Formula; Symmetry; Case; Functional; Remark; Surface energy γ [J/m2]
trigonal In₄P₃As(112̄0) surface; P3m1, trigonal; 6.3 Å film; r²SCAN+D3(BJ)-ATM; -; 0.75
tetragonal Ba₂Zn(110) surface; I4/mmm, tetragonal; 11.5 Å film; PET-OMat-S (machine-learned potential); -; 0.27
tetragonal Cu₄ZrS₄(001) surface; I4̄2m, tetragonal; 5.3 Å film; MACE-MPA-0 (machine-learned potential); -; 0.36
hexagonal ZrRhGa(101̄0) surface; P6̄2m, hexagonal; 6.2 Å film; r2SCAN; -; 2.14
tetragonal CaRuSn(100) surface; P4/nmm, tetragonal; 13.5 Å film; PET-OMAD-S (machine-learned potential); -; 1.20
hexagonal SrPtSb(112̄0) surface; P6̄m2, hexagonal; 4.5 Å film; PBEsol; -; 0.79
monoclinic VMo₄(001) surface; C2/m, monoclinic; 8.0 Å film; WC; doubtful: it includes the strain energy of another functional's geometry; 3.46
trigonal Au₇Ag₂(101̄0) surface; P3̄1m, trigonal; 8.6 Å film; HSE06; doubtful: it includes the strain energy of another functional's geometry; 0.94
tetragonal BaMnFeAs₂(100) surface; I4̄m2, tetragonal; 5.9 Å film; PET-OMat-S (machine-learned potential); -; 0.86
trigonal K₂Pb₂Ge₂O₇(101̄0) surface; P3̄, trigonal; 10.0 Å film; MACE-MPA-0 (machine-learned potential); -; 0.54
rhombohedral CdGa₄Sb₄S(112̄0) surface; R3m, rhombohedral; 8.6 Å film; r2SCAN; -; 0.51
hexagonal AuAg(112̄0) surface; P6̄m2, hexagonal; 5.7 Å film; PBEsol; -; 1.19
Zr5Al3; I4/mcm; (101) surface, 7.2 Å film; MACE-MPA-0 (machine-learned potential); -; 1.61
rhombohedral La₂AuAl₆Ge₄(101̄1) surface; R3̄m, rhombohedral; 7.3 Å film; PBEsol; -; 1.10
orthorhombic Ca₂Pd₃(110) surface; Cmce, orthorhombic; 9.4 Å film; MS-PBEl; doubtful: it includes the strain energy of another functional's geometry; 1.15
orthorhombic Sr₂OTe(110) surface; Cmcm, orthorhombic; 8.1 Å film; HSE06; -; 0.57
monoclinic WPt₂Ni₂(100) surface; C2/m, monoclinic; 9.0 Å film; r2SCAN; -; 3.12
orthorhombic Rb₂CdO₂(001) surface; Pbcn, orthorhombic; 9.4 Å film; PBEsol; -; 0.38
Ti4Al3; P63/m; (0001) surface, 9.0 Å film; PET-MAD-S 1.6 (machine-learned potential); -; 1.80
HfCuSiAs; P4/nmm; (100) surface, 3.6 Å film; AM05; doubtful: it includes the strain energy of another functional's geometry; 1.70
tetragonal ScPtCu(100) surface; I4mm, tetragonal; 8.4 Å film; BEEF-vdW; doubtful: it includes the strain energy of another functional's geometry; 1.66
monoclinic KFeCl₄(001) surface; P2₁/c, monoclinic; 4.9 Å film; r2SCAN; -; 0.07
tetragonal Rh₅InAl₄(110) surface; P4/mmm, tetragonal; 8.4 Å film; r2SCAN; -; 1.95
orthorhombic IrGe₄(001) surface; Ccce, orthorhombic; 11.4 Å film; HSE06; doubtful: it includes the strain energy of another functional's geometry; 1.24
double perovskite Ca₂CoTeO₆(010) surface; -; 5.6 Å film; r²SCAN+rVV10; -; 1.45
tetragonal SrPd₄Si₂(001) surface; P4₂/mnm, tetragonal; 9.4 Å film; LDA; doubtful: it includes the strain energy of another functional's geometry; 1.66
Y2IrNi; P21/m; (100) surface, 15.6 Å film; optPBE-vdW; doubtful: it includes the strain energy of another functional's geometry; 1.07
Sc3Ta2NbC6; C2/m; (010) surface, 14.3 Å film; r²SCAN+SOC; doubtful: it includes the strain energy of another functional's geometry; 3.27
hexagonal SrRuGe₃(112̄0) surface; P6₃/mmc, hexagonal; 9.2 Å film; rev-vdW-DF2; doubtful: it includes the strain energy of another functional's geometry; 1.14
monoclinic Pb₄SnSTe₄(010) surface; Cm, monoclinic; 9.1 Å film; HSE06; doubtful: it includes the strain energy of another functional's geometry; 0.19
ZrTiAg; P4/nmm; (100) surface, 10.4 Å film; r²SCAN+D3(BJ)-ATM; -; 2.05
monoclinic MgSbSe₂I(010) surface; C2/m, monoclinic; 6.1 Å film; HSE06; -; 0.49